First-principles data

When the band of the skeletal bend at Mo bonded to three N and O (mixed with the skeletal bend at C bonded to three C and N; Mo-N stretch of N bonded to C and Mo; the higher in wavenumber of 2 such; one mode per cell) at the reacting site after the step O-H* + Mo(NtBu)2(NMe2)2 → O-Mo(NtBu)2(NMe2)* + HNMe2 on (101) surface of α-cristobalite SiO2 with 4.9 Q³ silanols/nm² (supercell cross-section 1.6 nm²) is calculated with r²SCAN+rVV10 (remark: such values missed their lab check in r2SCAN+rVV10; the product may have lower forms), the ν̃_harm is 642 cm-1 and the harmonic frequency of the deuterated isotopologue (D replacing H) is 601 cm-1.